r²SCAN + spin-orbit coupling predicts that electrons in ZrSnF6 [P2/c] has a Seebeck coefficient at 300 K and a carrier concentration of 1e+18 cm⁻³ of -593 μV/K, a Seebeck coefficient at 300 K and a carrier concentration of 1e+19 cm⁻³ of -396 μV/K, a Seebeck coefficient at 300 K and a carrier concentration of 1e+20 cm⁻³ of -209 μV/K and a Seebeck coefficient at 300 K and a carrier concentration of 1e+21 cm⁻³ of -63 μV/K.